DFT results

We ran r²SCAN on a Ti₅Si₃ contact on Si(111) and found that its interface energy is 1.16 J/m².
When the interface between a-PTaO₅ and 1L-WSe₂ is calculated with r2SCAN with hybrid band edges (remark: a learned potential made the glass; this method failed its lab check), the electron barrier is 0.126 eV and the hole barrier is 4.515 eV.
We ran r²SCAN on the interface between a-Al₀.₅Ta₀.₅O₁.₄₅N₀.₃₆ and 4H-SiC (remark: a learned potential made the glass) and found that its insulator density is 5.864 g/cm³ and its insulator's optical permittivity is 3.934.
We ran r2SCAN+rVV10 on the D03 LaMg₃(110)/monoclinic TaS₃(101̄) interface and found that its work of separation is 1.69 J/m², its shortest distance across is 2.43 Å and its contact potential is -1.18 eV.
When CoSi2 on Si(001), with segregated Mo is calculated with r2SCAN with HSE06 band edges (remark: this method failed its lab check), the electron barrier is 0.61 eV and the hole barrier is 0.51 eV.
We ran r2SCAN+rVV10 on Fm-3m Au(111) on P2/c ScNbO4(010) and found that its shortest distance across is 2.51 Å and its interface dipole is 0.57 eV.
We ran r2SCAN+rVV10 on the L10 MnPt(001)/tetragonal Pb₂ZrTiO₆(110) [perovskite (100)] interface (remark: this method failed a lab check: work of separation) and found that its work of separation is 1.95 J/m².
We ran r²SCAN on an YAs contact on β-Ga₂O₃(2̄01) and found that its interface energy is -0.59 J/m².